First-principles data

r²SCAN gives intermetallic Y₂IrSn₄ (No. 38) an imaginary part of the dielectric constant due to interband transitions at 3 eV of 16 and an imaginary part of the dielectric constant due to interband transitions at 5 eV of 9.1. r²SCAN predicts that L10 TiRh has an absorption cross section per unit volume of a small sphere in water from 400 to 700 nm of 11 μm²/μm³ and an absorption cross section per unit volume of a small sphere in water from 700 to 1350 nm of 5.1 μm²/μm³. r²SCAN shifted to the HSE06 gap predicts that the potassium sodium gold oxide K₂Na₃AuO₄ (No. 12) has a refractive index at 589 nm at 27° to the c axis of 1.71, a refractive index along the b axis at 589 nm of 1.95 and a refractive index at 589 nm for light polarized at 50° to a of 1.99. r²SCAN+rVV10 predicts that Y4RhTe3 (P2/c) has an EFG Vzz (Rh) of -3.21 ×10²¹ V/m² and a (Vxx − Vyy)/Vzz at the Rh site of 0.08.